According to PBE, Ta2O5 in C2/m, no. 12 has a hole conductivity effective mass (directional harmonic mean) of 1.302 m_e.
At the PBE level, Cs2AgYCl6 in P4/mmm, no. 123 shows a hole conductivity effective mass (directional harmonic mean) of 0.601 m_e.
At the WC level, B4AlSbAs4 in Cm, no. 8 shows a hole conductivity effective mass (directional harmonic mean) of 0.240 m_e.
At the PBE level, LuGa2AlSe6 in R3, no. 146 (remark: doubtful: the gap is so narrow that the bands may be inverted) shows a hole conductivity effective mass (directional harmonic mean) of 0.906 m_e.
At the PBEsol level, SiO2 in Ima2, no. 46 (+1.6% biaxial strain in the (001) plane) (remark: doubtful) shows a hole conductivity effective mass (directional harmonic mean) of 5.385 m_e.
At the PBE level, Bi2Ga2Al2S9 in Pbam shows a hole conductivity effective mass (directional harmonic mean) of 1.940 m_e.
At the LDA level, Zn3InGaO6 in R3m, no. 160 (+2% uniaxial strain along [0001]) shows a hole conductivity effective mass (directional harmonic mean) of 0.809 m_e.
At the PBE+D3(BJ) level, Ga7PAs6 in R3m, no. 160 (-1.2% biaxial strain in the (0001) plane) shows a hole conductivity effective mass (directional harmonic mean) of 0.085 m_e.
At the LDA+SOC level, HfPtS4 in P3m1, no. 156 (on the lattice of HfSnS4) (remark: doubtful) shows a hole conductivity effective mass (directional harmonic mean) of 1.589 m_e.
According to PBE, a two-dimensional (2D) nanosheet of PbGeO2 has a hole conductivity effective mass (directional harmonic mean) of 1.853 m_e.
According to LDA, BaSrHf2O6 in P4/mmm (at 5 GPa) (remark: doubtful) has a hole conductivity effective mass (directional harmonic mean) of 1.148 m_e.
According to rSCAN, InGa2PAs2 in Imm2, no. 44 (-3% biaxial strain in the (001) plane, other dimensions held) has a hole conductivity effective mass (directional harmonic mean) of 0.159 m_e.
At the PBE+D3(BJ) level, Ba3Sn2 in P4_32_12, no. 96 shows a hole conductivity effective mass (directional harmonic mean) of 0.834 m_e.
At the PBE level, ordered Ge0.125Si0.875C in P3m1, no. 156 (-1.5% uniaxial strain along [0001]) shows a hole conductivity effective mass (directional harmonic mean) of 0.660 m_e, a ΔE vs. the undeformed cell of 3.985 meV/atom and a tension-positive uniaxial stress of -7.901 GPa.
At the LDA level, YScIn2N4 in P1, no. 1 (remark: doubtful) shows a hole conductivity effective mass (directional harmonic mean) of 0.630 m_e.
At the LAK level, cubic CaTiO3 in Pm-3m, no. 221 (at 3 GPa) (remark: doubtful) shows a hole conductivity effective mass (directional harmonic mean) of 1.166 m_e.
At the PBE level, K2ZrWCl6 in P-3m1, no. 164 shows a hole conductivity effective mass (directional harmonic mean) of 0.288 m_e.
At the r2SCAN level, ordered Tl3Si0.5Ge0.5F7 in Cmmm, no. 65 (at 3 GPa) shows a hole conductivity effective mass (directional harmonic mean) of 1.120 m_e.
According to PBE, ZnSiO3 in C2/m, no. 12 (+3% uniaxial strain along [010]) (remark: doubtful) has a hole conductivity effective mass (directional harmonic mean) of 1.855 m_e.
At the revTPSS level, Sn2GeSiO8 in Pm (+1.5% biaxial strain in the (001) plane, other dimensions held) shows a hole conductivity effective mass (directional harmonic mean) of 1.528 m_e.
At the BLYP level, Cd3HgZn2Te6 in P3m1, no. 156 (at 6 GPa) shows a hole conductivity effective mass (directional harmonic mean) of 0.199 m_e.
According to PBEsol, ordered YSc0.5Ga0.5N2 in R-3m, no. 166 (-4.5% uniaxial strain along [1-100], other dimensions held) has a hole conductivity effective mass (directional harmonic mean) of 0.610 m_e, a ΔE vs. the undeformed cell of 28.50 meV/atom and a tension-positive uniaxial stress of -17.06 GPa.
According to PBEsol, corundum-type In2O3 in R-3c, no. 167 (-2.4% biaxial strain in the (0001) plane, other dimensions held) (remark: doubtful) has a hole conductivity effective mass (directional harmonic mean) of 1.247 m_e.
At the AM05 level, GeTiO4 in P312, no. 149 (-0.5% biaxial strain in the (0001) plane) (remark: doubtful) shows a hole conductivity effective mass (directional harmonic mean) of 2.401 m_e.
According to PBEsol, cubic double perovskite Rb2AgSbBr6 (on the lattice of K2AgSbBr6) has a hole conductivity effective mass (directional harmonic mean) of 0.295 m_e.
At the r2SCAN level, a two-dimensional (2D) nanosheet of GaTe shows a hole conductivity effective mass (directional harmonic mean) of 1.729 m_e and an average in-plane Young's modulus of the sheet of 64.10 N/m.
According to GLLB-SC, InAlSb2 in P3m1 (-1% uniaxial strain along [11-20]) has a hole conductivity effective mass (directional harmonic mean) of 0.134 m_e.
According to r2SCAN, SrAl2ZrO6 in P4/mmm, no. 123 (at 2 GPa) has a hole conductivity effective mass (directional harmonic mean) of 0.816 m_e.
According to GFN1-xTB (tight binding), a two-dimensional (2D) nanosheet of ordered MoS0.5Se1.5 has a hole conductivity effective mass (directional harmonic mean) of 1.962 m_e.
At the PBE+D3(BJ) level, WMo3S4Se4 in Pm (-2% biaxial strain in the (001) plane) shows a hole conductivity effective mass (directional harmonic mean) of 1.012 m_e, a ΔE vs. the undeformed cell of 12.50 meV/atom and a half-trace of the in-plane stress tensor (compression negative) of -5.402 GPa.
According to optB88-vdW, La2YAl3O9 in Cmmm, no. 65 (+2.4% biaxial strain in the (001) plane, other dimensions held) has a hole conductivity effective mass (directional harmonic mean) of 0.881 m_e.
At the LAK level, beta-Ge3N4 in P63/m (remark: doubtful) shows a hole conductivity effective mass (directional harmonic mean) of 5.647 m_e.